A W atom (bonded to 5 Cl, and to Al of the surface) of intact adsorbed WCl5 on clean (110)-oriented RuAl surface (adsorption density 1.00 nm⁻²) was studied in PBEsol ΔSCF on r2SCAN+rVV10 geometries (remark: not checked against measurements; at best metastable, as a reacted form is lower; about the mean of a spin-split line; less sure for a transition metal in a compound), where its XPS chemical shift of W 4f7/2 vs. W bonded to 6 F in WF6(g) (adsorbate-free surface work function added) equals -8.21 eV. Within HSE06 ΔSCF, an O atom (bonded to 2 Hf at 2.01 to 2.04 Å and 1 Zn at 2.08 Å; 4.9 Å from the defect's centre; 1.4 Å into the amorphous HfO2 from the interface) at an O vacancy (charge 0; 4.4 Å into the amorphous HfO2 from the interface) in a stack of HfO2 on In3GaZn2O8 (both amorphous) (remark: atoms' shifts narrowly missed their lab check; one small model of the interface; includes this model's interface dipole) is found to have an O 1s binding energy shift relative to the average inside the defect-free amorphous In3GaZn2O8 of -0.94 eV. Within r2SCAN + Landauer transport, the Σ7 (21-30)[0001] symmetric tilt grain boundary in hcp Ti (remark: this method missed its lab check; a lower structure may exist; may depend on the cell's size) is found to have a specific resistance of 3.39 fΩ m², an electron reflection coefficient R (mean) of 67.2 % and a Landauer conductance per unit area of 0.1985 ×10¹⁵ S/m². Within HSE06-D3(BJ) on r2SCAN+rVV10 geometries, a bilayer of WSSe (Se-W-S from the bottom) on WSSe (S-W-Se from the bottom) midway between AbA BaB and AbA CbC stacking (stacking listed bottom to top, anions in uppercase) (remark: not checked against measurements; sensitive to the layer spacing, which this method didn't relax) is found to have an energy measured from that of the AbA BaB registry of 44.50 meV per unit cell. A Zn atom (bonded to 4 O; 3.49 Å from the defect) at interstitial H (charge -1; as H on metal; nearest metals Ga at 1.6 Å, Zn at 1.9 Å, Ga at 2.5 Å, Zn at 3.2 Å and Zn at 3.5 Å) in a-InGaZnO (In:Ga:Zn = 1:3:6) was studied in r2SCAN (remark: such values missed their lab check; a learned potential made the glass; usually not the lowest form at this charge), where its ⁶⁷Zn quadrupolar coupling constant C_Q equals 24.0 MHz and its electric field gradient asymmetry parameter equals 0.30. gaseous Ta(NtBu)F (name: (tert-butylimido)fluorotantalum) was studied in binary-encounter-Bethe (BEB) theory on Hartree-Fock orbitals with an ωB97M-V threshold (remark: not checked against measurements; Hartree-Fock's electronic state may differ from DFT's; spin-contaminated), where its maximum total electron-impact ionization cross section equals 18.3 Å² and its peak position of the electron-impact ionization cross section equals 75 eV. Within CCSD(T)//ωB97X-D3(BJ), the gas-phase dissociative ionization e⁻ + MnMe(CO) → MnMe⁺ + CO + 2 e⁻ (remark: not checked against measurements; spin-contaminated; a structure keeps a stray imaginary mode) is found to have a thermodynamic energy threshold E_thr at 0 K of 7.19 eV. Within r2SCAN with HSE06 band edges, interstitial Au in GeSi3 [P-4m2] (an ordered alloy) (remark: a lower state may be missing; spin-orbit coupling matters here, and is left out; less sure for a partly filled d or f shell; a charge may not be stable; this method missed its lab check) is found to have a transition level ε(0/+) measured from the VBM of 0.74 eV, a transition level ε(0/+) measured down from the CBM of 0.19 eV, a transition level ε(-/0) measured from the VBM of 0.90 eV and a transition level ε(-/0) measured down from the CBM of 0.02 eV. wurtzite AlN with Y on 8.33% of the cation sites, with the dopants filling whole columns along c (stress-free, Al44Y4N48 cell) was studied in LDA (remark: the same calculation in r2SCAN+rVV10 missed its lab check), where its electromechanical coupling factor kt² equals 8.4 %. Ge on Ga's site next to a vacancy of Ga in wurtzite GaN [P63mc] (charge 0, spin 1, about C1 symmetry, nucleus: Ga with 4 N at 1.92 to 1.95 Å, 1.92 Å from the atom with the most spin, the lower in isotropic coupling's size of 2 such) was studied in r2SCAN on HSE06 geometries, where its ⁶⁹Ga quadrupolar coupling constant CQ equals 11.0 MHz and its local spin population from Voronoi analysis equals -0.007 electrons. Within r2SCAN+rVV10, Al/Nb co-doped tetragonal HfO2 (P42/nmc) with 3.12% Al and 3.12% Nb on the cation sites (no applied stress, one SQS realization with cell contents Hf30AlNbO64) (remark: this method missed its lab check) is found to have an energy referenced to the polar Pca21 structure of 53.6 meV per formula unit. Within RPBE//rev-vdW-DF2, CHNH* → CNH* + H* on Ru/Si-terminated RuSi(110) with the CsCl structure (remark: not checked against measurements) is found to have an energy of reaction with all species adsorbed separately of 0.03 eV. Within PBEsol, Al-La divacancy in Al2La [Fd-3m] (remark: the same calculation in r2SCAN missed its lab check on diffusion in compounds) is found to have an effective energy of formation of the defect at 300 °C, stoichiometric crystal of 2.71 eV. Within r2SCAN ΔSCF on r2SCAN+rVV10 geometries, a C atom (bonded to 3 H and C) of intact adsorbed EtSH on bare Ge(100), with buckled dimers (p(2×2)) (coverage 0.78 per nm²) (remark: its lab check passed, but had no case like this) is found to have a C 1s binding energy (referenced to the vacuum level of the adsorbate-free surface, calibrated to one measured line) of 290.25 eV. GeEt4 adsorbed on hydroxylated α-Al2O3(0001), with 15.3 bridging OH per nm² (molecular adsorbate, areal density 0.73 nm⁻²) was studied in ωB97M-V//r2SCAN+rVV10 (remark: not checked against measurements), where its adsorption energy E_ads (negative = exothermic) equals -0.81 eV. the H-elimination step cyclo[C(CCH2)CHCH(O)CHCHCH]* → cyclo[C(CCH)CHCH(O)CHCHCH]* + H* on an Mo(111) slab was studied in rev-vdW-DF2, where its stretched C-H bond length in the TS geometry (bond breaking) equals 1.50 angstrom, its ν‡ (magnitude of the imaginary frequency, fixed slab) equals 1061 cm-1, its q_Bader(ads) at the TS equals -2.54 e and its zero-point vibrational energy correction to the forward reaction barrier equals -0.22 eV.